First-principles data

With transition-state theory on optB88-vdW//r2SCAN+rVV10, we obtain for dicarbonyl(methylcyclopentadienyl)(nitrosyl)molybdenum adsorbed on clean Ru(0001) (surface cell area 1.01 nm²) (remark: not checked against measurements) a Arrhenius activation energy of molecular desorption (250 °C) of 4.07 eV, a log10 of the rate constant of molecular desorption in s⁻¹ (150 °C) of -27.1, a log10 of the rate constant of molecular desorption in s⁻¹ (250 °C) of -17.9, a log10 of the rate constant of molecular desorption in s⁻¹ (350 °C) of -11.6 and a log10 of the rate constant of molecular desorption in s⁻¹ (450 °C) of -7.1. Calculations on HfO2 (Pca2₁) (ε_xx = ε_yy = +2% referred to the polar phase's (001) plane, this phase's own lowest-energy orientation) with LDA (remark: not checked against measurements) yield an energy relative to the polar Pca21 film of -11.4 meV per formula unit. With HSE06 on r2SCAN geometries, we obtain for an O atom (bonded to 2 In and 1 Ga; to 2 In, 1 Ga and 1 Zn without the defect; 2.59 Å from the defect) at an O vacancy (charge 0; the missing O was bonded to 2 In, 1 Ga and 1 Zn; nearest metals In at 2.1 Å, Zn at 2.2 Å, In at 2.3 Å, Ga at 2.4 Å and Zn at 3.3 Å) in amorphous InGaZnO4 (remark: such values missed their lab check; a learned potential made the glass; the sign means little, as η is near 1) a quadrupole coupling C_Q of ¹⁷O of 3.28 MHz. Calculations on interstitial H near the interface of amorphous ZrO2 on amorphous Al2O3 (0.6 Å into the amorphous Al2O3 from interface 1, bonded to 1 O at charge +1, bonded to 1 Al + 1 Zr at charge -1) with TASK (remark: one site in one model; a metastable level in HSE06; the H stays a proton, with its electrons on the stack's own atoms; the same calculation in HSE06 missed its lab check) yield a transition level above valence band of amorphous ZrO2 (+1/0) of 4.23 eV and a transition level above valence band of amorphous ZrO2 (0/-1) of 2.30 eV.